r2SCAN predicts that Sn on In's site with added H near the interface of amorphous Al2O3 on amorphous In3GaZn2O8 (6.6 Å into the amorphous In3GaZn2O8 from interface 1) (remark: one site in one model; not checked against measurements) has an energy change on passivation, atoms exchanged with H2 molecules, Fermi level at midgap of amorphous In3GaZn2O8 (negative if exothermic) of -1.41 eV.
r2SCAN predicts that W on In's site with added H near the interface of amorphous HfO2 on amorphous In3GaZn2O8 (3.0 Å into the amorphous In3GaZn2O8 from interface 1) (remark: one site in one model; the passivant doesn't stay bonded at the defect; not checked against measurements) has an energy change on passivation, atoms exchanged with H2 molecules, Fermi level at midgap of amorphous In3GaZn2O8 (negative if exothermic) of -1.02 eV.
HISS gives (W_Ga + H) near the a-SiO2/a-InGaZnO4 interface (model 2) (a-InGaZnO4 side of interface 1, d = 4.0 Å) (remark: one site in one model; includes a wider rearrangement of the stack; an unsure charge correction; not checked against measurements) an energy change on passivation, atoms exchanged with H2 molecules, Fermi level at midgap of amorphous InGaZnO4 (negative if exothermic) of -1.20 eV.
HISS gives H added to a threefold-coordinated C atom (bonded to three Si) near the interface of SiO2 with the polar surfaces of 4H-SiC (model 3) (0.9 Å into the 4H-SiC from its (000-1) carbon-face interface with SiO2 (interface 2)) (remark: one site in one model; a lower structure may be missing; the same calculation in HSE06 missed its lab check) a ΔE_pass (molecular H2 reference, EF at 4H-SiC midgap, negative if exothermic) of -2.16 eV.
HISS predicts that a V_Ga–H complex near the a-HfO2/a-InGa3Zn2O8 interface (a-InGa3Zn2O8 side of interface 1, d = 3.0 Å) (remark: one site in one model; includes a wider rearrangement of the stack; the passivant doesn't stay bonded at the defect; its depth differs with its charge; not checked against measurements) has an energy change on passivation, atoms exchanged with H2 molecules, Fermi level at midgap of amorphous InGa3Zn2O8 (negative if exothermic) of -2.37 eV.
r2SCAN gives an O vacancy with added H near the interface of amorphous Al2O3 on amorphous InGaZnO4 (1.6 Å into the amorphous InGaZnO4 from interface 2) (remark: one site in one model; includes a wider rearrangement of the stack; a lower structure may be missing; the passivant doesn't stay bonded at the defect; an unsure charge correction; its depth differs with its charge; not checked against measurements) an energy change on passivation, atoms exchanged with H2 molecules, Fermi level at midgap of amorphous InGaZnO4 (negative if exothermic) of -1.42 eV.
r2SCAN gives O on As's site with added H near the interface of Al2O3 on As-terminated In0.5Ga0.5As(001) (4.4 Å deep in In0.5Ga0.5As, interface 1, top As-terminated In0.5Ga0.5As(001)/Al2O3 interface) (remark: one site in one model; not checked against measurements) a ΔE_rxn for passivation at EF = (EC + EV)/2 of In0.5Ga0.5As (molecular H2 reservoir, negative = exothermic) of -0.32 eV.
HISS predicts that missing O atom with 2 H atoms added, near the boundary of amorphous HfO2 on amorphous InGaZnO4 (a-HfO2 side of interface 1, d = 0.0 Å) (remark: one site in one model; includes a wider rearrangement of the stack; a lower structure may be missing; the passivant doesn't stay bonded at the defect; its depth differs with its charge; not checked against measurements) has an energy change on passivation, atoms exchanged with H2 molecules, Fermi level at midgap of amorphous InGaZnO4 (negative if exothermic) of -4.00 eV.
HISS predicts that a Se vacancy with added H near the interface of amorphous HfO2 on monolayer WSe2 (within 1L WSe2, 1.6 Å away from interface no. 1) (remark: one site in one model; not checked against measurements) has a passivation reaction energy (negative if exothermic) exchanging atoms with H2 molecules (Fermi level at mid-gap of monolayer WSe2) of -0.41 eV.
HSE06 gives tin in place of indium plus added hydrogen close to where amorphous Al2O3 meets the (001) surface of bixbyite-phase In2O3 (distance to interface 1: 6.6 Å, bixbyite In2O3 side) (remark: one site in one model; not checked against measurements) a passivation energy (negative if exothermic) referenced to molecular H2, for EF at mid-gap in bixbyite In2O3 of -1.12 eV.
r2SCAN predicts that an O vacancy with added H near the interface of La-doped HfO2/SiO2 on Si(001) (0.2 Å into the amorphous HfO2 from interface 2, the first interface of SiO2 with HfO2) (remark: one site in one model; includes a wider rearrangement of the stack; a lower structure may be missing; not checked against measurements) has a passivation reaction energy referenced to molecular H2 (EF at Si mid-gap, negative = exothermic) of 0.36 eV.
HSE06 gives a Si dangling bond (backed by three C) with added H near the interface of Al2O3 on 4H-SiC(0001) (0.9 Å into the 4H-SiC from interface 1, the Si face, (0001), of 4H-SiC against Al2O3) (remark: one site in one model; a lower structure may be missing; this method missed its lab check) a ΔE_pass (molecular H2 reference, EF at 4H-SiC midgap, negative if exothermic) of -1.55 eV.
r2SCAN gives a Si vacancy with added H near the interface of SiO2 on Si(001) (model 3) (3.4 angstroms inside the silicon from interface 1) (remark: one site in one model; a nearby site is lower; a lower state of another sort isn't counted; includes a wider rearrangement of the stack; not checked against measurements) a passivation reaction energy referenced to molecular H2 (EF at Si mid-gap, negative = exothermic) of -0.58 eV.
HSE06 gives an O-vacancy center plus extra H in the near-interface region of the HfO2/Si(001) structure (0.3 Å into the amorphous HfO2 from interface 1, the upper (001) face of Si against HfO2) (remark: one site in one model; the defect moves or rebonds away from this site; a nearby site is lower; the passivant doesn't stay bonded at the defect; includes a wider rearrangement of the stack; not checked against measurements) a passivation reaction energy referenced to molecular H2 (EF at Si mid-gap, negative = exothermic) of -0.84 eV.
r2SCAN predicts that an N dangling bond (backed by two Si) with added H near the interface of SiO2 on Si3N4 (a-Si3N4 side of interface 1, d = 0.4 Å) (remark: one site in one model; a lower structure may be missing; not checked against measurements) has an energy change on passivation, atoms exchanged with H2 molecules, Fermi level at midgap of amorphous Si3N4 (negative if exothermic) of -1.07 eV.
HISS predicts that O vacancy with added H near the amorphous HfO2/amorphous InGaZn4O7 interface (a-HfO2 side of interface 1, d = 0.2 Å) (remark: one site in one model; the defect moves or rebonds away from this site; a lower structure may be missing; the passivant doesn't stay bonded at the defect; includes a wider rearrangement of the stack; not checked against measurements) has an energy change on passivation, atoms exchanged with H2 molecules, Fermi level at midgap of amorphous InGaZn4O7 (negative if exothermic) of -1.70 eV.